First-principles data

ωB97M-V/C-PCM//B3LYP-D4 gives Si-O scission by HF(aq) in SiF3-OSn(OH)3 (Sn silicate cluster) (3 further explicit waters, etchant at 1 mol/L, associative path) (remark: this method missed its lab check; includes the metal's uptake of water; the metal may hold too few waters; forms with a further bridge, which can be much lower, were left out) a Gibbs energy of the reactant complex relative to the separated reactants (25 °C) of -47.4 kJ/mol, a Gibbs energy of the first transition state relative to the separated reactants (Si-F forms and H transfer, 25 °C) of -24.3 kJ/mol, a Gibbs energy of the first intermediate relative to the separated reactants (adduct, 25 °C) of -50.0 kJ/mol, a Gibbs energy of the second transition state relative to the separated reactants (2 H transfers, 25 °C) of -25.7 kJ/mol, a Gibbs energy of the second intermediate relative to the separated reactants (adduct, 25 °C) of -41.5 kJ/mol and a Gibbs energy of the third transition state relative to the separated reactants (Si-O forms, 25 °C) of -33.6 kJ/mol.

DD-PBE0 on HSE06 geometries predicts that substitutional Be on the Ga site neighboring substitutional Zr on the Ga site in beta-Ga2O3 (charge +1, spin 1/2, on the Ga site with 4 O at a mean 1.84 Å and the Ga site with 6 O at a mean 2.00 Å, about C1 symmetry, nucleus: O with 1 Be at 1.61 Å and 2 Ga at 1.83 to 1.95 Å, 2.67 Å from the atom with the most spin) has an isotropic ¹⁷O hyperfine coupling a of -2.62 MHz, an axial ¹⁷O hyperfine coupling b (A∥ = a + 2b) of -3.68 MHz, a quadrupole coupling eQVzz/h of ¹⁷O of 5.53 MHz and a net spin on the atom (in its Voronoi cell) of 0.019 electrons.

PBEsol on HSE06 geometries predicts that an Au substitutional neighboring interstitial Mn in c-Si (charge 0, spin 2, about Cs symmetry, nucleus: Si with 4 Si at 2.32 to 2.36 Å, 4.83 Å from the atom with the most spin) (remark: sensitive to the k-mesh) has a net spin on the atom (in its Voronoi cell) of 0.050 electrons.

r2SCAN+rVV10 predicts that the reaction Sb2(g) → Sb2* (adsorption of a growth species) on H/InP(001)-(2×2) (one H on each dimer, 1.39 nm² cell) (remark: its k-points omit Γ, so the gap may be too wide) has a highest occupied level of the slab (before adsorption, relative to vacuum) of -5.05 eV, a lowest unoccupied level of the slab (before adsorption, relative to vacuum) of -3.59 eV, a highest occupied level of the slab (with the molecule adsorbed, relative to vacuum) of -4.95 eV and a lowest unoccupied level of the slab (with the molecule adsorbed, relative to vacuum) of -4.02 eV.

r2SCAN+rVV10 gives the etch step (*O)SiF2(CH3) + HF(g) → *OH + SiF3(CH3)(g) (HF breaking the last Si-O back bond) on α-cristobalite SiO2(101) with 4.9 single silanols per nm² (1.63 nm² cell) a highest occupied level of the slab (after the step, with any gaseous product gone, relative to vacuum) of -8.30 eV, a lowest unoccupied level of the slab (after the step, with any gaseous product gone, relative to vacuum) of -1.59 eV and a change in the cell's outward dipole (after the step, with any gaseous product gone, from the surface before the step) of -0.13 e Å.

PBEsol predicts that TaC (space group Fm-3m) (in tension along [111], other stresses relaxed) (remark: past the first instability in r2SCAN) has a true tensile stress (at 27.5% tensile strain) of 83.9 GPa, a true tensile stress (at 30% tensile strain) of 84.8 GPa, a true tensile stress (at 32.5% tensile strain) of 84.9 GPa, a true tensile stress (at 35% tensile strain) of 85.1 GPa, a true tensile stress (at 37.5% tensile strain) of 84.8 GPa and a true tensile stress (at 40% tensile strain) of 82.5 GPa.

rev-vdW-DF2 gives the reaction cyclo[CCHCH2CHCCHCH2CH]* → cyclo[CCCH2CHCCHCH2CH]* + H* on Pt(111) a C-H distance in the transition state (breaking bond) of 1.51 Å, a magnitude of the transition state's imaginary frequency (rigid slab) of 858 cm-1, a net Bader charge on the adsorbate in the transition state of -0.05 e and a zero-point correction to the forward barrier of -0.14 eV.

r2SCAN predicts that a Zn atom (neighbours O at 1.89, 2.04, 2.07, 2.11 and 2.37 Å; nearest metal Zn at 2.93 Å; 2.5 Å from the defect) at interstitial H (charge +1; as a hydroxyl; nearest metals In at 2.5 Å, Zn at 2.5 Å, Zn at 2.5 Å, Ga at 2.8 Å and Zn at 3.1 Å) in amorphous InGaZnO4 (remark: not checked against measurements; a learned potential made the glass; without the cell's charged background, about 0.2 eV higher per unit of positive charge; with the core hole its sign may differ) has an initial-state Zn 1s binding-energy shift (relative to its element's mean in the defect-free film) of 0.17 eV and an initial-state Zn 1s binding-energy shift (relative to the same atom without the defect) of 0.41 eV.

RPBE + harmonic transition-state theory on rescaled rev-vdW-DF2 geometries and vibrations gives surfaceward diffusion of H at RhSi(011) with the MnP structure (Si termination) (axes b < a < c, the most weakly bound atom of an adsorbed layer of 10.1 H atoms/nm² (8 per cell), with the others left on the surface, from its most stable site up to 2.15 Å deep to that on the surface, no tunneling) (remark: not checked against measurements) a log10 of the rate constant in s⁻¹ (200 °C) of 11.4, a log10 of the rate constant in s⁻¹ (300 °C) of 11.7 and a log10 of the rate constant in s⁻¹ (400 °C) of 11.9.

B3LYP-D4/C-PCM gives the first intermediate in the aqueous cleavage of the Si-O bond of SiF3-OSiH3 (a cluster model of SiO2) by acid hydrolysis with H3O⁺ (4 further explicit waters, etchant at 1 mol/L, associative path; at this point: adduct) a Si-O distance (bond to the leaving group) of 1.659 Å.

rev-vdW-DF2 predicts that the band of the rock of CH3 bonded to N (mixed with the antisymmetric N-C stretch of CH3 bonded to N; the 2nd highest in wavenumber of 3 such; 6 modes per cell) at the reacting site after the step Ti(NMe2)4 → Ti(NMe2)3* + NMe2* on pristine Ir(111) (1.0 nm² cell) (remark: such values missed their lab check in r2SCAN+rVV10; the product may have lower forms) has a harmonic wavenumber (intensity-weighted mean) of 1106 cm-1.

G0W0@ωB97X-D3(BJ)//ωB97X-D3(BJ) predicts that gaseous MoO2Cl2(AsH3) (name: (arsine)dichlorodioxomolybdenum) (remark: not checked against measurements) has a binding energy of occupied level 13 (counted from the highest, with levels of like energy grouped) of 14.7 eV, a binding energy of occupied level 14 (counted from the highest, with levels of like energy grouped) of 15.1 eV, a binding energy of occupied level 15 (counted from the highest, with levels of like energy grouped) of 21.8 eV, a binding energy of occupied level 16 (counted from the highest, with levels of like energy grouped) of 24.9 eV and a binding energy of occupied level 17 (counted from the highest, with levels of like energy grouped) of 28.6 eV.

DD-PBE0 on HSE06 geometries gives substitutional Si on the Ga site neighboring substitutional Te on the P site in cubic GaP (charge +1, spin 1/2, about C3v symmetry, nucleus: P with 1 Si at 2.24 Å and 3 Ga at 2.37 to 2.39 Å, 2.24 Å from the atom with the most spin, mean of 3 alike) (remark: this charge is never the stable one) a net spin on the atom (in its Voronoi cell) of 0.046 electrons.

HSE06-D3(BJ)//r2SCAN+rVV10 gives the etch reaction LaCl3(s) + 2 C2H6(g) → LaCl(C2H5)2(g) + 2 HCl(g) of bulk LaCl3 crystal (space group P63/m) (remark: only r2SCAN+rVV10 has a lab check's verdict) an overall reaction energy per atom removed of 8.92 eV.

rev-vdW-DF2 predicts that an ordered monolayer of the carboxylic acid C8H8O2 (R-COOH → RCOO* + H*, R = benzyl, H* on a surface anion) on clean Cu2O(111) surface (4.84 molecules per nm², 3 per cell) (remark: not checked against measurements; a non-stoichiometric surface may be more stable; not every molecule is bonded to the surface; protons moved, so the layer isn't quite the equation's product; includes a rearrangement of the surface) has a reaction energy per molecule (from the uncoated surface and the gas, negative if favourable) of -1.64 eV and a reaction energy per area (from the uncoated surface and the gas, negative if favourable) of -7.9 eV/nm².

r2SCAN gives Nb on Zr's site next to Sc on Zr's site in monoclinic ZrO2 (space group P21/c) (charge 0, atom: Sc with 7 O at 2.06 to 2.28 Å, part of the defect) a Bader charge of Sc (ground state) of 2.12 e.

LAK on r2SCAN geometries gives an H atom (of a hydroxyl; nearest O at 1.008 and 1.63 Å; its O has Ga at 1.87 Å (which has 4 O), Ga at 2.20 Å (5 O), Ga at 2.31 Å (5 O)) at interstitial H (charge +1; as a hydroxyl; nearest metals Ga at 2.2 Å, Ga at 2.4 Å, Ga at 2.7 Å, Ga at 2.7 Å and Ga at 2.8 Å) in amorphous oxide of In and Ga in the atomic ratio 1:2 (remark: such values missed their lab check, which had only other elements; a learned potential made the glass; includes a lasting rearrangement of the glass) a quadrupole coupling C_Q of ²H of 0.172 MHz and a field-gradient asymmetry η of 0.12.

PBEsol ΔSCF on r2SCAN+rVV10 geometries gives a surface Si atom (bonded to 3 Si and 4 Ti, and to C of the adsorbate; level with the adsorbate-free surface's top heavy atom) beside intact adsorbed HCHO on bare C54-TiSi2(001) (coverage 0.64 per nm²) (remark: its lab check passed, but had no case like this; the thin slab distorts; the surface is metastable, as it has a lower form) a core-level Si 2p3/2 binding energy (from the Fermi level, calibrated to one measured line) of 99.45 eV and a core-level Si 2p3/2 binding-energy shift (relative to the substrate's own line) of 0.29 eV.

r2SCAN+rVV10//rev-vdW-DF2 predicts that solid V2(OiPr)8 (molecular crystal, space group P-1, 1 formula unit per primitive cell) (remark: the same calculation in rev-vdW-DF2 missed its lab check on differences between like compounds; melting and decomposition are ignored) has a log10 of the vapor pressure in Pa (0 °C) of -3.7, a log10 of the vapor pressure in Pa (25 °C) of -1.6, a log10 of the vapor pressure in Pa (50 °C) of 0.1, a log10 of the vapor pressure in Pa (100 °C) of 2.9 and a sublimation temperature at a vapor pressure of 1 Torr of 357 K.

ωB97M-V//ωB97X-D3(BJ) gives gaseous NMe2 (name: dimethylaminyl radical) (remark: not checked against measurements) an adiabatic ionization energy (the cation is rearranged) of 5.76 eV.

r2SCAN+rVV10 predicts that the reaction 1/2 N2(g) → N(surface) on initially unpassivated rhodium (100) surface with nitrogen adsorbed to an areal density of 3.5 atoms/nm² (1.15 nm² cell) (remark: this method missed its lab check; its electronic state is in doubt) has a mean reaction energy (from zero up to this coverage) of -0.71 eV and a mean reaction energy (from 0.9 per nm² up to this coverage) of -0.71 eV.

r2SCAN predicts that an O atom (bonded to 2 In and 1 Ga; 2.87 Å from the defect) at interstitial H (charge -1; as H on metal; nearest metals In at 1.8 Å, In at 2.8 Å, Zn at 2.9 Å, Ga at 3.2 Å and In at 3.2 Å) in non-crystalline In–Ga–Zn oxide with [In]:[Ga]:[Zn] = 10:1:1 (remark: such values missed their lab check; a learned potential made the glass; usually not the lowest form at this charge; includes a lasting rearrangement of the glass) has a quadrupole coupling C_Q of ¹⁷O of 5.73 MHz and a field-gradient asymmetry η of 0.38.

LAK on r2SCAN geometries gives an In atom (bonded to 5 O at 2.04 to 2.30 Å) in amorphous oxide of In and Zn in the atomic ratio 2:1 (defect-free, quenched sample 3) (remark: such values missed their lab check, which had only other elements; a learned potential made the glass) a quadrupole coupling C_Q of ¹¹⁵In of -185 MHz.

CCSD(T)//ωB97X-D3(BJ) gives the gas-phase ligand exchange Ta(CH3)3Cl2 + Zn(C2H5)2 → Ta(C2H5)(CH3)2Cl2 + Zn(C2H5)(CH3) (remark: not checked against measurements) a reaction enthalpy at 298 K of -14.1 kJ/mol.

PBEsol on HSE06 geometries predicts that substitutional In on the Hf site neighboring substitutional Ta on the Hf site in baddeleyite-type HfO2 (charge +1, spin 1/2, about C1 symmetry, nucleus: O with 2 Hf at 2.14 to 2.23 Å and 1 In at 2.20 Å, with the most spin) has an isotropic ¹⁷O hyperfine coupling a of -18.6 MHz, an axial ¹⁷O hyperfine coupling b (A∥ = a + 2b) of -71.5 MHz, a quadrupole coupling eQVzz/h of ¹⁷O of -6.75 MHz and a net spin on the atom (in its Voronoi cell) of 0.492 electrons.

PBEsol gives the band of the symmetric Mo-F stretch of F bonded to three Mo (one mode per cell) at the reacting site before the step F* + SiF3* → SiF4 (earlier: SiF4 dissociates at its bond to F) on pristine Mo(110) (1.1 nm² cell) (remark: not checked against measurements) an infrared intensity (per cell, field normal to the surface) of 0.0 km/mol.

LDA gives Ca,W co-doped antipolar orthorhombic Pbca HfO2 with 3.12% Ca and 3.12% W on the cation sites (stress-free, one quasi-random Hf30CaWO64 cell) (remark: not checked against measurements) an energy relative to the polar Pca21 phase of -19.8 meV per formula unit.

PBEsol ΔSCF on r2SCAN+rVV10 geometries gives a surface In atom (bonded to 3 As, and to N of the adsorbate; 0.3 Å below the adsorbate-free surface's top heavy atom; one of 2 alike) beside the adsorbed product of the step N2H4 → NHNH2* + H* (N2H4 dissociates at a bond to H) on bare InAs(110) (coverage 0.64 per nm²) (remark: its lab check passed, but had no case like this; its calibration, in a metal, may not carry over; the product may have lower forms) a core-level In 3d5/2 binding energy (from the vacuum level of the adsorbate-free surface, calibrated to one measured line) of 448.88 eV.

r2SCAN ΔSCF gives a Ga atom (with a share of the trapped electrons; neighbours O at 1.86, 1.91 and 1.91 Å; nearest metal Ga at 2.41 Å; 1.0 Å from the defect) at an O vacancy with one H 2.2 Å away (charge -1; as H on metal; the missing O was bonded to 1 In and 2 Ga; the metals nearest to the vacant site are Ga at 1.0 Å, Ga at 1.8 Å, In at 2.7 Å, In at 3.0 Å and Zn at 3.4 Å) in non-crystalline In–Ga–Zn oxide with [In]:[Ga]:[Zn] = 2:1:1 (remark: not checked against measurements; a learned potential made the glass; metals trap two of the electrons, and in HSE06 such forms are almost never as stable as charge +1; without the cell's charged background, about 0.2 eV higher per unit of positive charge) a core-level Ga 2p binding-energy shift (relative to its element's mean in the defect-free film) of -0.51 eV.

r2SCAN+rVV10 predicts that polar orthorhombic (Pca21) Hf0.5Zr0.5O2 with Sc on 3.12% of the cation sites and H on 1.56% of the anion sites (stress-free, one quasi-random Zr16Hf15ScO63H cell, uniform polarization reversal through the tetragonal structure) (remark: not checked against measurements) has a switching barrier of 59.9 meV per formula unit, an energy of the reversed state relative to the start, with the dopants left in place of 4.0 meV per formula unit and a spontaneous polarization (half the charge switched along c) of 52.5 μC/cm².

HSE06 on r2SCAN+rVV10 geometries predicts that Zn-Ge co-doped wurtzite GaN with 8.33% Zn and 8.33% Ge on the cation sites (stress-free, one quasi-random Ga40Zn4Ge4N48 cell, uniform polarization reversal through the layered hexagonal structure) has a calculated band gap (at the transition state) of 2.44 eV.

r2SCAN ΔSCF predicts that substitutional F on the C site neighboring substitutional Sc on the Si site in 4H-SiC (4H polytype, charge +2, on the C site with 4 Si at 1.88 to 1.90 Å and the Si site with 4 C at 1.88 to 1.89 Å, atom: C with 3 Si at 1.83 to 1.84 Å and 1 Sc at 2.08 Å, 2.1 Å from the defect) (remark: such values missed their lab check) has a core-level C 1s binding-energy shift (relative to the same site in the perfect crystal) of -0.24 eV, a core-level C 1s binding-energy shift (relative to the mean over C's sites in the perfect crystal) of -0.27 eV, an initial-state part of the C 1s shift (relative to the same site in the perfect crystal) of -0.17 eV and a final-state (screening) part of the C 1s shift (relative to the same site in the perfect crystal) of -0.07 eV.